Task: estimate the r²SCAN+rVV10 result for C$_{10}$H$_{7}$N$_{3}$ [P-1].
Answer: ΔE(VB1–VB2) 0.04 eV